Relaxed structures from a DFT study of an extra Br atom in amorphous W2N

They can include metastable forms, forms that only their symmetry keeps from distorting, and reference structures, such as a clean host or a free molecule. Many lattices were held, and may come from another functional. Learned potentials proposed many of the starting structures, and made any amorphous part.

A cell of the glass with one added Br atom (1 Br, 36 N and 72 W atoms), relaxed in r2SCAN:
109
Lattice="11.146 -0.1408 -0.1651 -0.1446 11.2553 0.0448 -0.1724 0.0462 11.4868" pbc="T T T"
W 0.825 1.186 0.076
W 3.744 1.15 0.182
N 0.972 5.705 0.188
W 6.966 8.226 0.207
W 6.765 1.214 0.389
W 1.132 7.569 0.484
W 10.179 8.991 0.632
W 3.791 3.991 0.679
W 4.188 7.584 0.847
W 6.379 5.767 0.986
N 3.256 5.819 1.289
W 8.453 3.77 1.406
W 5.426 10.27 1.353
W 9.497 0.711 1.517
W 8.784 6.734 1.72
N 0.904 9.279 1.743
N 3.416 10.974 1.662
W 11.075 2.861 1.865
N 0.463 1.002 1.983
W 5.897 3.232 1.984
N 7.132 9.607 2.001
W 1.575 5.162 2.193
W 2.798 9.291 2.492
W 4.692 1.087 2.697
W 4.413 5.72 2.95
N 4.133 7.707 2.931
W 6.266 7.954 2.995
W 8.88 9.488 2.98
W 7.336 0.51 3.158
W 10.064 5.034 3.198
W 0.207 7.762 3.187
W 0.29 10.61 3.209
N 1.423 3.275 3.359
W 7.122 5.198 3.556
W 8.764 2.65 3.75
N 5.313 4.064 3.865
N 0.84 5.902 3.924
W 3.179 3.496 4.078
W 8.752 7.152 4.312
N 3.19 9.975 4.363
N 4.101 1.697 4.498
N 0.763 0.928 4.561
W 6.177 2.411 4.785
N 5.827 8.889 4.774
W 5.04 10.65 4.776
W 9.97 0.236 4.867
W 2.6 6.13 4.929
N 10.055 3.927 4.994
W 1.757 8.74 5.114
W 0.399 2.809 5.172
W 7.649 9.797 5.234
W 10.448 8.916 5.535
W 2.028 11.244 5.577
W -0.156 6.108 5.74
W 5.196 4.799 5.842
W 6.371 7.192 5.772
W 8.247 4.572 5.857
N 3.088 7.665 6.105
W 8.269 1.587 6.294
W 4 2.044 6.549
N 4.006 11.16 6.513
W 2.283 4.314 6.734
W 8.759 7.274 6.891
W 6.119 0.094 7.15
N 9.724 5.418 7.146
N 0.619 3.181 7.24
N 5.382 8.346 7.226
W 6.361 2.931 7.445
W 4.212 6.698 7.509
W 1.615 7.234 7.538
N 1.811 0.79 7.562
N 10.118 8.744 7.632
W 0.724 10.178 7.631
W 10.446 1.648 7.747
W 8.751 10.285 7.699
W 6.803 5.544 8.155
W 8.801 3.666 8.335
N 2.242 9.164 8.308
W 0.236 5.042 8.387
W 3.331 11.092 8.382
W 4.244 4.138 8.543
W 6.637 8.31 8.646
N 10.527 11.07 8.561
N 7.027 10.414 8.725
W 2.02 2.475 8.789
N 8.221 6.91 8.868
W 7.698 1.192 9.184
N 0.329 7.046 9.213
W 4.934 1.758 9.41
W 3.725 8.497 9.413
W 9.892 7.922 9.573
W 2.215 6.103 9.8
N 0.081 2.265 9.866
N 10.013 4.491 9.864
W 5.514 10.509 10.006
W 5.239 6.131 10.162
W 6.64 3.733 10.341
N 3.637 4.84 10.35
W 9.712 10.861 10.383
W 8.484 5.618 10.589
Br 1.89 10.686 10.648
W 9.334 2.692 10.799
N 2.512 7.887 10.841
N 2.262 2.635 10.999
N 8.411 0.708 11.137
W 0.663 3.915 11.052
N 4.825 9.112 11.228
N 8.718 7.655 11.28
N 5.082 2.655 11.411

A cell of the glass after its guest was taken out (36 N and 72 W atoms), relaxed in r2SCAN:
108
Lattice="11.146 -0.1408 -0.1651 -0.1446 11.2553 0.0448 -0.1724 0.0462 11.4868" pbc="T T T"
W 0.95 1.101 0.03
W 3.654 1.075 -0.024
N 0.982 5.711 0.206
W 7.056 8.268 0.299
W 6.767 1.2 0.358
W 1.147 7.583 0.54
W 10.209 9.017 0.617
W 3.806 3.958 0.7
W 4.21 7.592 0.883
W 6.388 5.77 0.978
N 3.268 5.799 1.283
W 5.366 10.322 1.349
W 8.477 3.792 1.377
N 3.276 10.929 1.405
W 9.518 0.7 1.501
W 8.803 6.717 1.732
N 0.907 9.284 1.771
N 0.497 0.967 1.933
W -0.034 2.954 1.981
W 5.933 3.182 1.984
N 7.053 9.628 2.052
W 1.587 5.152 2.21
W 2.83 9.335 2.496
W 4.563 1.076 2.612
W 4.421 5.691 2.947
W 8.851 9.476 2.938
N 4.135 7.688 2.954
W 6.254 7.945 3.022
W 7.288 0.499 3.119
W 10.076 5.009 3.215
W 0.224 7.766 3.202
W 0.285 10.609 3.216
N 1.414 3.261 3.366
W 7.125 5.18 3.546
W 8.75 2.631 3.697
N 5.323 4.04 3.867
N 0.856 5.902 3.939
W 3.181 3.476 4.079
W 8.749 7.15 4.312
N 3.147 9.94 4.397
N 4.051 1.649 4.47
N 0.737 0.928 4.559
W 4.972 10.687 4.75
W 9.934 0.239 4.814
W 6.14 2.367 4.763
N 5.792 8.922 4.771
W 2.622 6.154 4.942
N 10.025 3.887 5.003
W 0.39 2.811 5.179
W 1.717 8.741 5.165
W 7.604 9.818 5.211
W 10.396 8.932 5.523
W 2.144 0.008 5.553
W -0.136 6.121 5.743
W 5.213 4.805 5.84
W 6.365 7.199 5.775
W 8.269 4.569 5.859
N 3.073 7.692 6.145
W 8.26 1.593 6.273
W 4.003 2.049 6.539
N 3.972 11.165 6.561
W 2.289 4.297 6.678
W 8.764 7.246 6.884
W 6.1 0.095 7.143
N 9.771 5.405 7.154
N 5.397 8.357 7.216
N 0.65 3.174 7.27
W 6.378 2.961 7.435
N 1.722 0.752 7.517
W 4.21 6.734 7.535
W 1.638 7.226 7.607
N 10.084 8.742 7.616
W 10.451 1.632 7.745
W 0.711 10.148 7.661
W 8.73 10.295 7.676
W 6.792 5.559 8.165
W 8.845 3.671 8.316
W 0.31 5.055 8.39
N 2.234 9.247 8.443
W 3.256 11.152 8.441
W 4.219 4.149 8.548
N 10.511 11.051 8.542
W 6.623 8.3 8.653
N 7.016 10.425 8.715
W 2.042 2.369 8.836
N 8.232 6.919 8.869
W 7.72 1.193 9.161
N 0.342 7.058 9.249
W 4.985 1.793 9.373
W 3.712 8.564 9.492
W 9.908 7.933 9.574
N 10.058 4.489 9.849
N 0.128 2.204 9.884
W 2.249 6.189 9.923
W 5.507 10.503 10.011
W 5.215 6.156 10.172
W 6.652 3.756 10.332
N 3.628 4.833 10.357
W 9.758 10.852 10.367
W 8.526 5.611 10.569
W 9.343 2.724 10.791
N 2.501 8.04 10.932
N 2.28 2.664 11.021
N 8.449 0.74 11.108
W 0.693 3.916 11.057
N 8.763 7.637 11.287
N 4.928 9.075 11.273
N 5.096 2.646 11.38

A cell of the glass after its guest was taken out (36 N and 72 W atoms), relaxed in r2SCAN:
108
Lattice="11.146 -0.1408 -0.1651 -0.1446 11.2553 0.0448 -0.1724 0.0462 11.4868" pbc="T T T"
N 0.986 5.715 0.187
W 7.038 8.271 0.242
W 6.748 1.209 0.34
W 1.182 7.574 0.527
W 10.237 9.011 0.593
W 3.79 4.03 0.69
W 4.218 7.612 0.848
W 6.407 5.777 0.961
N 3.254 5.855 1.298
W 5.415 10.332 1.293
W 9.532 0.701 1.433
W 8.431 3.742 1.371
N 3.32 10.964 1.362
W 8.818 6.711 1.697
N 0.931 9.288 1.729
N 0.528 0.952 1.835
W -0.03 2.938 1.968
W 5.888 3.184 1.962
N 7.099 9.627 1.996
W 1.582 5.159 2.203
W 2.852 9.382 2.457
W 4.566 1.038 2.624
W 4.435 5.73 2.942
N 4.164 7.734 2.909
W 8.893 9.497 2.938
W 6.296 7.951 2.969
W 7.315 0.523 3.11
W 10.067 4.995 3.194
W 0.23 7.75 3.179
W 0.314 10.625 3.159
N 1.435 3.241 3.344
W 7.123 5.17 3.524
W 8.794 2.631 3.658
N 5.329 4.03 3.851
N 0.833 5.873 3.936
W 3.203 3.475 4.041
W 8.738 7.139 4.281
N 3.165 9.941 4.393
N 0.792 0.902 4.47
N 4.073 1.66 4.483
N 5.828 8.946 4.717
W 6.148 2.328 4.752
W 4.973 10.701 4.755
W 10.055 0.198 4.929
W 2.591 6.126 4.931
N 10.063 3.846 5.002
W 1.731 8.733 5.097
W 0.436 2.746 5.19
W 7.636 9.839 5.17
W 10.415 8.866 5.522
W 1.999 11.244 5.642
W 6.325 7.208 5.721
W 8.287 4.548 5.819
W 5.171 4.803 5.829
W -0.141 6.099 5.752
N 3.054 7.686 6.108
W 8.284 1.585 6.239
W 3.919 2.057 6.551
N 3.924 11.172 6.572
W 2.28 4.315 6.72
W 8.722 7.229 6.847
W 6.055 0.121 7.109
N 9.741 5.398 7.147
N 5.366 8.375 7.149
N 0.716 3.113 7.306
W 6.384 2.977 7.385
W 4.18 6.75 7.507
W 1.581 7.306 7.54
W 0.675 10.169 7.545
N 10.003 8.7 7.632
W 8.715 10.291 7.619
W 10.507 1.633 7.729
W 6.771 5.57 8.114
W 8.812 3.687 8.314
W 0.291 5.036 8.388
N 2.21 9.292 8.37
W 3.265 0.063 8.465
W 4.213 4.177 8.541
N 10.541 11.049 8.51
W 6.572 8.306 8.608
N 6.999 10.444 8.658
N 8.19 6.946 8.84
W 2.082 2.353 8.95
W 7.706 1.211 9.109
N 0.336 7.022 9.243
W 5.024 1.827 9.343
W 3.665 8.6 9.418
W 9.909 7.888 9.535
W 2.25 6.191 9.826
N 0.084 2.303 9.867
N 10.026 4.486 9.868
W 5.487 10.499 9.964
N 2.056 0.371 10.108
W 5.243 6.196 10.148
W 6.644 3.757 10.323
N 3.653 4.891 10.348
W 9.662 10.804 10.3
W 8.492 5.646 10.51
W 9.343 2.659 10.755
N 2.502 8.027 10.872
N 8.382 0.684 11.072
N 2.315 2.765 11.122
W 0.669 3.922 11.107
N 4.882 9.095 11.22
W 0.635 1.006 11.326
N 8.761 7.664 11.262
W 3.531 1.19 11.422
N 5.089 2.668 11.363

A cell of the glass after its guest was taken out (36 N and 72 W atoms), relaxed in r2SCAN:
108
Lattice="11.146 -0.1408 -0.1651 -0.1446 11.2553 0.0448 -0.1724 0.0462 11.4868" pbc="T T T"
W 0.926 1.094 0.029
W 3.671 1.076 0.002
N 0.998 5.729 0.19
W 6.744 1.209 0.386
W 7.196 8.361 0.506
W 1.253 7.59 0.552
W 10.258 8.991 0.624
W 3.805 4.027 0.688
W 4.344 7.673 0.728
W 6.425 5.715 0.994
N 3.311 5.905 1.268
W 8.499 3.762 1.379
W 5.333 10.34 1.356
W 9.516 0.704 1.524
N 3.286 11.019 1.528
W 8.837 6.689 1.765
N 0.946 9.292 1.775
N 0.493 0.973 1.946
W -0.011 2.965 1.984
W 5.896 3.223 1.973
N 7.041 9.705 2.108
W 1.627 5.191 2.19
W 2.871 9.354 2.483
W 4.623 1.11 2.667
N 4.211 7.798 2.829
W 4.453 5.803 2.927
W 6.317 7.935 2.988
W 8.882 9.477 2.96
W 7.302 0.512 3.179
W 10.107 4.967 3.225
W 0.26 7.762 3.215
W 0.283 10.609 3.219
N 1.468 3.263 3.332
W 7.147 5.187 3.54
W 8.77 2.623 3.724
N 5.311 4.1 3.837
N 0.851 5.882 3.939
W 3.222 3.525 4.054
W 8.764 7.139 4.334
N 3.152 9.987 4.391
N 0.735 0.942 4.541
N 4.09 1.692 4.492
N 5.821 8.961 4.718
W 6.142 2.442 4.764
W 4.984 10.711 4.805
W 9.947 0.254 4.876
W 2.601 6.14 4.922
W 0.401 2.842 5.119
N 10.008 3.893 5.052
W 1.722 8.767 5.149
W 7.616 9.825 5.258
W 10.389 8.926 5.547
W 2.11 0.028 5.579
W 10.966 5.945 5.584
W 5.2 4.82 5.828
W 6.348 7.214 5.75
W 8.245 4.566 5.877
N 3.036 7.692 6.12
W 8.181 1.531 6.294
W 3.994 2.072 6.537
N 3.94 11.18 6.594
W 2.281 4.293 6.69
W 8.714 7.259 6.913
N 5.36 8.377 7.108
N 9.716 5.419 7.179
W 6.069 0.031 7.253
N 0.626 3.195 7.261
W 6.353 2.937 7.441
N 1.679 0.795 7.535
W 4.155 6.718 7.487
W 1.565 7.221 7.569
N 10.055 8.741 7.639
W 10.42 1.647 7.716
W 0.64 10.2 7.662
W 8.666 10.26 7.736
W 6.777 5.565 8.174
W 8.792 3.643 8.341
W 0.259 5.04 8.387
N 2.128 9.268 8.418
W 4.239 4.16 8.535
W 3.193 11.18 8.459
W 6.494 8.295 8.592
N 10.45 11.083 8.559
W 2.016 2.413 8.841
N 8.176 6.954 8.918
N 6.961 10.37 8.864
W 7.674 1.145 9.205
N 0.324 7.063 9.248
W 4.965 1.775 9.372
W 3.644 8.577 9.356
W 9.901 7.937 9.577
N 0.117 2.218 9.891
N 10.041 4.471 9.856
W 2.229 6.168 9.871
W 5.209 6.162 10.165
W 5.362 10.404 10.161
W 6.646 3.713 10.347
N 3.642 4.842 10.336
W 9.73 10.832 10.394
W 8.536 5.593 10.596
N 5.533 8.236 10.559
W 9.362 2.662 10.773
N 2.571 8.035 10.872
N 2.278 2.668 11.041
W 0.687 3.921 11.072
N 8.413 0.688 11.158
N 8.824 7.584 11.328
N 5.064 2.636 11.381

A cell of the glass with one added Br atom (1 Br, 36 N and 72 W atoms), relaxed in r2SCAN:
109
Lattice="11.146 -0.1408 -0.1651 -0.1446 11.2553 0.0448 -0.1724 0.0462 11.4868" pbc="T T T"
W 3.778 1.173 0.142
N 1.001 5.772 0.14
W 1.041 1.422 0.252
W 6.765 1.242 0.379
W 7.216 8.323 0.468
W 3.799 4.148 0.643
W 1.421 7.558 0.631
W 4.373 7.75 0.643
W 10.321 8.943 0.657
W 6.425 5.734 0.985
N 3.288 6.015 1.236
W 5.42 10.317 1.322
W 8.454 3.801 1.417
W 9.547 0.718 1.525
W 8.885 6.687 1.731
N 0.995 9.318 1.741
N 3.442 11.047 1.689
W 5.82 3.247 1.927
N 0.429 0.993 2.026
W -0.055 3.053 2.052
N 7.114 9.697 2.069
W 1.618 5.221 2.171
W 2.907 9.346 2.487
W 4.724 1.114 2.735
N 4.253 7.846 2.782
W 4.454 5.859 2.885
W 6.364 7.933 2.949
W 8.944 9.467 2.919
W 7.382 0.505 3.226
W 0.26 7.724 3.203
W 0.311 10.592 3.214
N 1.497 3.282 3.308
W 10.088 4.974 3.254
W 7.13 5.188 3.521
W 8.797 2.612 3.722
N 5.313 4.111 3.812
N 0.832 5.851 3.943
W 3.249 3.547 4.016
W 8.76 7.121 4.299
N 3.272 9.982 4.395
N 0.807 0.931 4.484
N 4.111 1.725 4.52
N 5.901 8.972 4.673
W 6.178 2.434 4.779
W 2.591 6.112 4.874
W 5.073 10.71 4.851
W 10.057 0.246 4.958
W 0.444 2.789 5.108
N 10.042 3.864 5.061
W 1.762 8.808 5.06
W 7.681 9.845 5.279
W 2.235 0.059 5.501
W 10.409 8.851 5.52
W 6.342 7.223 5.698
W 8.254 4.567 5.827
W 5.198 4.827 5.804
W -0.163 6.073 5.774
N 3.039 7.693 6.023
W 8.221 1.546 6.27
N 4.127 -0.023 6.535
W 3.959 2.122 6.546
W 2.297 4.345 6.74
W 8.69 7.244 6.871
N 5.308 8.371 7.04
W 6.09 0.118 7.242
N 9.681 5.422 7.156
N 0.74 3.126 7.251
W 6.376 2.95 7.436
W 4.132 6.72 7.418
W 1.523 7.32 7.408
W 0.708 10.259 7.404
W 10.491 1.7 7.609
W 8.699 10.306 7.631
N 9.974 8.724 7.65
W 6.765 5.572 8.126
N 2.176 9.281 8.216
W 3.26 0.08 8.349
W 8.781 3.657 8.315
N 10.56 11.125 8.335
W 0.22 4.985 8.353
W 4.267 4.199 8.513
W 6.486 8.361 8.487
N 7.04 10.384 8.847
W 2.119 2.449 8.888
N 8.136 6.954 8.879
W 7.72 1.185 9.207
N 0.345 6.952 9.155
W 3.652 8.58 9.22
W 4.965 1.771 9.39
W 9.922 7.746 9.461
W 2.222 6.118 9.655
N 10.018 4.5 9.831
N 0.054 2.127 9.958
W 5.258 6.211 10.116
W 5.4 10.406 10.122
W 10.109 0.142 10.201
N 9.964 9.514 10.243
W 6.623 3.73 10.332
N 3.694 4.949 10.307
N 5.577 8.256 10.486
W 8.479 5.605 10.579
N 2.609 7.947 10.722
Br 1.826 10.741 10.653
W 9.296 2.801 10.81
N 2.342 2.823 10.992
W 0.644 4.002 11.051
N 8.452 0.736 11.173
N 8.842 7.564 11.291
N 5.077 2.673 11.36

A cell of the glass with one added Br atom (1 Br, 36 N and 72 W atoms), relaxed in r2SCAN:
109
Lattice="11.2979 0.0015 0.185 0.0006 11.2636 0.0506 0.1836 0.0491 11.0177" pbc="T T T"
W 3.125 0.776 0.12
N 3.514 10.054 0.179
W 10.648 4.396 0.534
W 6.767 9.81 0.541
N 7.09 7.793 0.596
N 7.123 3.178 0.708
N 1.953 8.045 0.667
N 7.311 0.528 0.813
W 3.425 5.397 0.911
W 10.978 1.199 0.992
N 1.271 5.223 1.037
W 8.589 6.511 1.139
W 0.165 7.131 1.107
W 1.731 3.109 1.329
N 8.743 9.806 1.287
W 1.651 9.914 1.343
W 5.675 1.523 1.571
W 5.862 4.499 1.592
W 5.555 7.401 1.81
N 11.124 10.642 1.924
N 9.404 2.105 2.135
W 4.421 9.934 2.064
W 8.39 4.028 2.169
N 0.82 1.704 2.578
W 2.838 7.735 2.57
W 10.063 8.964 2.626
W 7.992 11.13 2.647
W 2.93 0.888 2.706
W 3.844 3.302 2.93
N 8.573 7.565 3.079
W 10.773 3.389 3.232
W 1.658 5.327 3.156
W 10.151 5.995 3.286
N 6.851 1.457 3.44
W 7.173 6.122 3.637
W 7.134 9.034 3.578
W 0.369 11.093 3.624
W 4.472 5.756 3.657
N 9.555 0.02 3.909
W 5.377 0.136 3.95
W 8.782 2.002 4.137
W 0.652 7.997 4.141
W 6.21 3.259 4.203
W 1.476 2.611 4.404
W 2.703 9.769 4.452
N 2.092 0.579 4.626
W 4.885 8.274 4.593
W 8.529 4.409 5.05
W 9.321 7.535 5.182
N 6.244 9.883 5.212
W 3.292 4.269 5.427
W 0.16 5.12 5.436
W 2.718 6.878 5.409
N 0.66 9.762 5.418
W 9.939 9.998 5.491
W 3.697 1.587 5.604
N 7.606 6.57 5.954
W 10.632 2.584 6.092
W 5.685 5.841 6.131
Br 7.644 0.994 6.239
N 6.778 3.949 6.221
W 0.916 0.45 6.391
W 4.511 10.411 6.398
W 7.084 8.493 6.456
N 9.657 4.332 6.819
W 1.908 9.171 7.099
N 8.873 9.868 7.199
N 4.935 1.179 7.259
W 5.146 3.324 7.273
W 1.787 3.326 7.385
N 2.688 7.275 7.418
W 9.135 6.159 7.505
W 0.754 6.526 7.583
W 4.641 7.82 7.612
N 5.807 9.569 7.716
W 8.045 3.049 7.757
N 9.889 2.138 7.929
W 3.397 5.382 7.968
N 1.157 1.316 8.14
W 10.292 8.609 8.064
W 3.131 0.779 8.227
W 9.576 0.203 8.351
W 10.532 3.933 8.737
N 7.505 5.839 8.668
W 7.548 9.833 8.774
N 2.434 9.985 8.861
N 6.55 3.555 8.995
W 5.89 1.519 9.087
N 7.943 1.459 9.192
W 4.489 10.022 9.229
W 5.624 5.514 9.326
W 0.586 10.804 9.266
N 5.614 7.48 9.45
W 7.787 7.575 9.716
W 3.687 3.279 9.787
W 1.285 8.327 9.785
W 1.204 2.335 9.851
W 1.584 5.16 9.901
N 6.19 10.82 9.942
N 3.173 6.403 9.988
W 10.399 6.581 9.973
W 8.079 4.575 10.268
N 10.15 0.132 10.375
N 10.54 2.711 10.52
W 9.936 9.332 10.689
N 4.987 1.842 10.782
W 4.054 8 10.794
N 4.954 4.44 10.867
W 8.7 1.962 10.956

A cell of the glass after its guest was taken out (36 N and 72 W atoms), relaxed in r2SCAN:
108
Lattice="11.2979 0.0015 0.185 0.0006 11.2636 0.0506 0.1836 0.0491 11.0177" pbc="T T T"
W 3.143 0.778 0.129
N 3.492 10.052 0.19
W 10.659 4.407 0.545
N 7.083 7.769 0.555
N 1.937 8.048 0.647
W 6.774 9.797 0.573
N 7.145 3.165 0.675
N 7.325 0.533 0.824
W 3.432 5.37 0.908
W 10.977 1.202 0.993
N 1.278 5.207 1.043
W 8.539 6.458 1.122
W 0.156 7.134 1.117
W 1.72 3.113 1.327
N 8.753 9.802 1.285
W 1.646 9.907 1.36
W 5.701 1.545 1.574
W 5.878 4.492 1.576
W 5.567 7.412 1.804
N 11.116 10.647 1.928
N 9.395 2.065 2.132
W 4.41 9.928 2.078
W 8.378 3.987 2.18
N 0.823 1.71 2.591
W 2.834 7.72 2.555
W 10.074 8.953 2.618
W 2.929 0.891 2.718
W 7.993 11.155 2.658
W 3.858 3.293 2.943
N 8.572 7.567 3.076
W 10.746 3.369 3.245
W 1.653 5.318 3.17
W 10.144 5.974 3.281
N 6.878 1.409 3.581
W 7.184 6.11 3.63
W 7.136 9.043 3.579
W 0.37 11.096 3.623
W 4.485 5.756 3.653
N 9.553 0.063 3.921
W 5.376 0.125 3.975
W 0.661 7.996 4.141
W 8.804 1.999 4.202
W 6.207 3.217 4.258
W 1.451 2.611 4.433
W 2.715 9.762 4.453
N 2.087 0.579 4.637
W 4.896 8.277 4.607
W 8.52 4.414 5.103
W 9.343 7.55 5.162
N 6.264 9.909 5.222
W 3.29 4.273 5.424
W 2.731 6.879 5.406
N 0.66 9.755 5.425
W 0.131 5.112 5.49
W 9.928 10.057 5.513
W 3.705 1.598 5.594
N 7.616 6.627 5.96
W 10.54 2.519 6.099
W 5.724 5.839 6.131
N 6.818 3.914 6.243
W 0.896 0.457 6.384
W 4.511 10.407 6.403
W 7.165 8.574 6.508
N 9.665 4.346 6.843
W 1.892 9.161 7.097
N 8.679 10.055 7.099
N 4.983 1.128 7.219
W 5.193 3.286 7.25
W 1.82 3.335 7.403
N 2.693 7.269 7.415
W 9.178 6.224 7.505
W 0.743 6.549 7.608
W 4.646 7.813 7.592
N 5.783 9.555 7.735
W 8.094 2.855 7.753
N 9.966 2.159 8.019
W 3.418 5.374 7.96
W 10.155 8.674 7.96
N 1.192 1.338 8.124
W 3.152 0.796 8.22
W 9.589 0.235 8.282
N 7.538 5.822 8.642
W 10.569 3.973 8.739
W 7.516 9.927 8.809
N 2.413 9.998 8.858
N 6.583 3.504 8.95
N 7.913 1.323 9.132
W 5.876 1.488 9.059
W 4.462 10.025 9.238
W 0.573 10.845 9.241
W 5.658 5.492 9.282
N 5.613 7.45 9.45
W 7.773 7.62 9.653
W 3.705 3.27 9.787
W 1.222 8.362 9.773
W 1.202 2.341 9.853
W 1.588 5.168 9.893
N 3.187 6.384 9.986
W 10.381 6.629 9.998
N 6.134 10.797 10.007
W 8.087 4.55 10.221
N 10.144 0.158 10.368
N 10.538 2.732 10.531
W 9.877 9.372 10.644
N 4.998 1.847 10.793
N 4.984 4.456 10.847
W 4.04 7.981 10.781
W 8.708 1.933 10.882

A cell of the glass after its guest was taken out (36 N and 72 W atoms), relaxed in r2SCAN:
108
Lattice="11.2979 0.0015 0.185 0.0006 11.2636 0.0506 0.1836 0.0491 11.0177" pbc="T T T"
W 3.205 0.794 0.204
N 3.504 10.063 0.228
N 7.101 7.792 0.549
W 10.675 4.348 0.595
W 6.8 9.824 0.573
N 7.192 3.153 0.698
N 1.957 8.056 0.657
N 7.367 0.552 0.839
W 3.453 5.364 0.926
W 10.823 1.183 1.022
N 1.289 5.202 1.069
W 8.562 6.481 1.099
W 0.18 7.098 1.088
N 8.759 9.812 1.345
W 1.677 3.096 1.398
W 1.686 9.901 1.411
W 5.736 1.581 1.588
W 5.903 4.511 1.569
W 5.589 7.417 1.795
N 11.138 10.645 1.935
W 4.472 9.926 2.091
W 8.388 4.002 2.221
N 9.404 2.119 2.295
N 0.795 1.718 2.648
W 2.866 7.709 2.567
W 10.092 8.941 2.635
W 8.021 11.206 2.696
W 2.951 0.868 2.771
W 3.857 3.295 2.947
N 8.594 7.547 3.062
W 1.651 5.316 3.207
W 10.158 5.98 3.255
W 10.73 3.4 3.386
N 6.847 1.434 3.611
W 7.175 6.129 3.615
W 7.184 9.05 3.593
W 0.393 11.091 3.63
W 4.493 5.758 3.662
W 5.39 0.108 3.994
N 9.563 0.096 4.003
W 0.681 7.952 4.147
W 6.201 3.275 4.218
W 8.707 2.006 4.311
W 1.457 2.615 4.489
W 2.741 9.747 4.46
W 4.923 8.279 4.609
N 2.071 0.572 4.681
W 8.509 4.536 5.124
W 9.351 7.506 5.158
N 6.292 9.896 5.228
W 3.293 4.268 5.446
W 2.756 6.87 5.44
N 0.739 9.723 5.418
W 0.102 5.152 5.535
W 10.005 9.944 5.468
W 3.695 1.58 5.635
N 7.627 6.566 6.007
W 5.714 5.832 6.13
W 10.569 2.581 6.205
N 6.816 3.866 6.23
N 8.687 1.521 6.265
W 0.832 0.504 6.44
W 4.563 10.402 6.438
W 7.154 8.532 6.516
N 9.617 4.331 6.926
N 8.681 10.012 6.992
W 1.957 9.212 7.115
N 5.042 1.155 7.218
W 5.187 3.312 7.253
W 1.692 3.328 7.446
N 2.713 7.306 7.437
W 9.173 6.258 7.534
W 0.749 6.616 7.638
W 4.681 7.819 7.629
W 9.448 0.446 7.825
W 8.194 2.869 7.78
N 5.83 9.567 7.788
W 3.406 5.392 7.968
W 10.176 8.792 8.03
W 3.185 0.81 8.233
N 1.231 1.357 8.195
N 7.555 5.796 8.687
W 10.554 4.021 8.793
W 7.604 9.979 8.78
N 2.388 10.071 8.9
N 7.969 1.266 9.037
N 6.614 3.499 8.966
W 5.91 1.497 9.08
W 0.451 10.824 9.136
W 5.671 5.468 9.265
W 4.468 10.038 9.276
N 5.645 7.44 9.463
W 7.8 7.628 9.641
W 3.715 3.277 9.796
W 1.25 8.423 9.789
W 1.601 5.158 9.918
W 1.254 2.284 9.964
N 3.203 6.37 10.006
W 10.398 6.602 9.975
N 6.17 10.816 10.006
W 8.128 4.548 10.29
N 10.18 0.145 10.416
N 10.564 2.722 10.464
W 9.933 9.341 10.722
N 5.027 1.874 10.801
W 8.725 1.909 10.789
W 4.053 7.973 10.789
N 4.999 4.461 10.85

A cell of the glass after its guest was taken out (36 N and 72 W atoms), relaxed in r2SCAN:
108
Lattice="11.2979 0.0015 0.185 0.0006 11.2636 0.0506 0.1836 0.0491 11.0177" pbc="T T T"
W 3.215 0.773 0.183
N 3.49 10.039 0.18
W 6.779 9.839 0.546
N 7.224 0.573 0.551
W 10.634 4.244 0.632
N 7.159 7.834 0.624
N 7.178 3.148 0.723
N 1.987 8.009 0.664
W 3.436 5.353 0.944
W 10.777 1.132 0.964
N 1.276 5.133 1.079
W 8.633 6.52 1.108
W 0.239 7 1.095
W 1.669 9.868 1.345
W 1.643 3.045 1.439
W 5.724 1.558 1.552
W 5.891 4.534 1.552
N 8.509 9.882 1.716
W 5.582 7.387 1.775
N 11.102 10.619 1.948
W 4.505 9.909 2.011
W 8.177 0.525 2.331
W 8.378 3.988 2.252
N 0.702 1.678 2.624
W 2.903 7.714 2.573
W 10.155 8.857 2.57
N 9.294 2.091 2.74
W 3.077 0.817 2.769
W 3.844 3.299 2.939
N 8.618 7.552 3.065
W 1.654 5.299 3.221
W 10.168 5.933 3.275
N 6.754 1.61 3.454
W 10.652 3.313 3.505
W 7.218 6.168 3.599
W 7.546 9.361 3.591
W 0.496 11.065 3.579
W 4.499 5.746 3.657
W 5.443 0.159 3.927
W 0.715 7.962 4.107
N 8.776 11.036 4.276
W 6.136 3.335 4.399
W 1.471 2.592 4.472
W 5.123 8.359 4.465
W 2.789 9.787 4.463
N 2.134 0.609 4.687
W 8.416 1.878 4.68
W 8.549 4.538 5.146
W 9.424 7.531 5.149
N 6.356 9.964 5.174
W 2.812 6.92 5.41
N 0.81 9.749 5.366
W 10.033 10.02 5.425
W 3.274 4.285 5.461
W 0.179 5.138 5.498
W 3.737 1.624 5.624
N 7.674 6.596 5.942
W 5.698 5.936 6.077
W 10.601 2.584 6.224
N 6.768 4.138 6.278
W 0.826 0.477 6.421
W 7.197 8.553 6.443
W 4.625 10.45 6.374
N 8.791 1.431 6.561
N 9.642 4.358 6.934
W 1.993 9.233 7.11
N 8.788 9.977 7.064
N 5.015 1.173 7.245
W 5.195 3.349 7.251
W 1.657 3.304 7.433
N 2.739 7.326 7.428
W 9.175 6.272 7.525
W 8.096 3.022 7.563
W 0.791 6.599 7.582
W 4.698 7.841 7.582
N 5.856 9.556 7.724
W 3.42 5.395 7.968
W 10.191 8.634 8.04
W 9.473 0.259 8.101
W 3.162 0.799 8.216
N 1.196 1.325 8.188
N 7.548 5.811 8.673
W 10.501 3.989 8.81
W 7.584 9.853 8.789
N 7.971 1.395 8.936
N 6.613 3.516 8.943
N 2.4 10.04 8.889
W 5.914 1.515 9.053
W 4.468 10.014 9.219
W 0.462 10.783 9.193
W 5.657 5.484 9.299
N 5.644 7.449 9.442
W 7.798 7.588 9.705
W 3.708 3.274 9.771
W 1.238 8.381 9.801
W 1.599 5.114 9.927
N 6.169 10.798 9.9
W 1.258 2.257 9.965
N 3.198 6.345 10.004
W 10.433 6.52 9.977
W 8.126 4.54 10.273
N 10.075 0.05 10.362
N 10.577 2.629 10.39
N 5.016 1.875 10.759
W 8.687 1.937 10.777
N 4.982 4.444 10.849
W 4.062 7.97 10.777
W 9.979 9.245 10.816
